First-principles data

ωB97M-V//ωB97X-D3(BJ) run on gaseous Cr(CO)5(CNMe)⁺, cation of: pentacarbonyl(methyl isocyanide)chromium finished: spin degeneracy of the electronic ground state = 2
PW6B95-D3(BJ)//ωB97X-D3(BJ) run on entrance-channel complex of the gas-phase BH2Br + AlH3 → BH3 + AlH2Br exchange reaction, singlet (remark: not checked against measurements) finished: H(298 K) − ΣH(free reactants, 298 K) = -131.9 kJ/mol
r2SCAN+rVV10//rev-vdW-DF2 run on Mo(CH2CHCH2)4* → Mo(CH2CHCH2)3(CH2CHCH)* + H* on Mo(110) precovered with 11.4 H/nm², 1.75 nm² cell (remark: the same calculation in rev-vdW-DF2 missed its lab check on clean surfaces' barriers; it binds differently on the clean surface) finished: change in apparent activation energy relative to the clean surface, both measured from the gas phase = 0.62 eV
ωB97X-D3(BJ) run on entrance-channel complex of the gas-phase ScH2Cl + BH3 → ScH3 + BH2Cl exchange reaction, singlet finished: bond order (Mayer) of the additional H···B bonding interaction between the reactants = 0.76, Hirshfeld fragment charge (first reactant) = 0.19 e
ωB97M-V/C-PCM//B3LYP-D4 run on aqueous oxidation of the Si-Si bond of Si(OSiH3)(SiH3)(OH)-SiH3 (a cluster model of silicon with oxygen) by peracetic acid, 3 further explicit waters, etchant at 1 mol/L, a second alternative to the lowest path found, one-step oxidation (remark: this method missed its lab check) finished: Gibbs energy of activation at 25 °C taken as the largest increase from the reactants or any preceding minimum = 99.8 kJ/mol
r2SCAN meta-GGA run on orthorhombic RhSi (rhodium silicide) in Pnma, vanadium diffusion by exchange with a vacancy, on Rh's site, paired with a vacancy of Rh, axes b < a < c (remark: not checked against measurements) finished: binding energy of the solute–vacancy pair (positive values mean binding) = 0.28 eV
r2SCAN meta-GGA run on Ga-Zn-O in the amorphous phase (Ga:Zn at. ratio 1:1), O atom (bonded to 2 Ga and 1 Zn at 1.84 to 1.91 Å), defect-free, quenched sample 3 (remark: such values missed their lab check; a learned potential made the glass) finished: ¹⁷O C_Q = 5.96 MHz, ηQ = 0.28
rev-vdW-DF2 on r2SCAN+rVV10 geometries run on glassy GeSe2, reaction Ge-Se + H2S → Ge-SH + H-Se of one molecule with one Ge-Se bond, at one 2.38 Å bond picked for a low product, with the attacked Ge bonded to 4 Se, and the leaving Se to 2 Ge at an angle of 81° to the bond (remark: not checked against measurements; a learned potential made the glass) finished: energy of the pre-reaction complex relative to the gas-phase molecule and the bare glass = -0.42 eV
r2SCAN meta-GGA run on monoclinic HfO2 in P21/c, C on O's site next to Sr on Hf's site, charge +2, on the O site with 3 Hf at 2.04 to 2.14 Å, atom: O with 1 C at 1.30 Å, 2 Hf at 2.17 to 2.41 Å and 1 Sr at 2.36 Å, 1.3 Å from the defect finished: ground-state Bader charge of O = -1.32 e, Δq_Bader(O) relative to the pristine bulk = -0.03 e
HSE06 hybrid DFT run on theta-aluminium oxide, Br_i diffusion, path: the lowest for long-range travel along one line, charge +1 (remark: not checked against measurements) finished: lowest eigenvalue of the saddle-point elastic dipole tensor relative to the orientation-averaged ground state (positive for lattice expansion) = -11.6 eV, ΔP2 (ΔP1 ≤ ΔP2 ≤ ΔP3), principal values of the saddle-point elastic dipole minus the orientation-averaged ground-state dipole, positive = expansive = 4.9 eV, largest eigenvalue of ΔPij = Pij(saddle) − ⟨Pij(ground state)⟩ averaged over orientations (positive for lattice expansion) = 10.9 eV
optB88-vdW//rev-vdW-DF2 run on SiH2Cl2(a) → SiH2Cl(a) + Cl(a) on Si-terminated TaSi2(10-12) predosed to a coverage of 6.5 I atoms/nm², 1.53 nm² cell (remark: the same calculation in rev-vdW-DF2 missed its lab check on clean surfaces' barriers; the layer rearranges into a higher form than its reference, and a lower one may exist; the search may have missed a lower arrangement of the layer) finished: apparent activation barrier, referenced to the gas-phase reactant = 1.68 eV
DD-r2SCAN run on 4H-silicon carbide in P6_3mc, Si-H pair (Si_C–H_i), on the quasi-cubic site of C, net spin 1 μB at charge 0 and 0 μB at charge -1, in a metastable form at charge 0 (remark: one charge is never the lowest (negative U); such values missed their lab check) finished: lattice relaxation energy in charge state 0, starting from the relaxed structure of charge state -1 = 0.32 eV, Huang–Rhys factor in charge state 0, starting from the geometry of charge state -1 = 4.9, ħω_eff, charge state q = 0, along the 0/-1 configuration coordinate = 55 meV, lattice relaxation energy in charge state -1, starting from the relaxed structure of charge state 0 = 0.36 eV, Huang–Rhys factor in charge state -1, starting from the geometry of charge state 0 = 5.2, ħω_eff, charge state q = -1, along the 0/-1 configuration coordinate = 60 meV